1. Be2MgN2(10-11) in P-3m1, 6.8 Å film: HSE06 calculated smallest direct gap 3.745 eV
2. BiHgAs(11-20) in P3m1, 10.2 Å film: HISS+SOC calculated smallest direct gap 0.580 eV